Computed values

According to LDA, the titanium aluminum oxide Ti<sub>6</sub>Al<sub>2</sub>O in Fm-3m, No. 225 (lattice fixed to that of Ti<sub>6</sub>In<sub>2</sub>O) has a calculated band gap of 0.00 eV.
At the PBEsol+U level, Zn2SnGeW2O12 in P-3 shows a calculated band gap of 2.43 eV.